Simulation summary

With DFT-HSE06, we obtain for a Si monovacancy paired with a vanadium-for-Si substitution in 4H-SiC in P6_3mc (hexagonal and quasi-cubic Si sites, net spin 0 μB at charge +1 and 1 μB at charge 0, metastable configuration at charge +1) (remark: the same atoms are lower as another defect; the spin is unsure; may be a broken-symmetry spin state) a mass-weighted displacement ΔQ between the charge states (+1/0) of 0.67 amu^½ Å and a largest displacement of an atom between the charge states (+1/0) of 0.10 Å.
With DFT-HSE06, we obtain for C on O's site next to interstitial H in alpha-Al2O3 in R-3c (net spin 1 μB at charge -2 and 0 μB at charge -3) (remark: one charge is never the lowest (negative U); the pair isn't bound at some charges) a mass-weighted displacement ΔQ between the charge states (-2/-3) of 2.67 amu^½ Å and a largest displacement of an atom between the charge states (-2/-3) of 0.30 Å.